First-principles data

low-density a-InGaZnO4 model with ρ = 5.53 g·cm⁻³, O atom (bonded to 2 Ga and 1 Zn; 2.88 Å from the defect) at an O vacancy (charge 0; the missing O was bonded to 3 In and 1 Ga; nearest metals In at 2.2 Å, Ga at 2.2 Å, In at 2.4 Å, In at 2.8 Å and In at 3.0 Å)
functional: LAK on r2SCAN geometries
remark: such values missed their lab check; a learned potential made the glass
quadrupole coupling C_Q of ¹⁷O: 4.39 MHz